DFT results

At the rev-vdW-DF2 level, Ir(100) with adsorbed BF₂ shows a smallest bond length between B of the adsorbate and Ir of the surface of 2.08 Å and an intramolecular F–B bond length of the adsorbed species of 1.34 Å.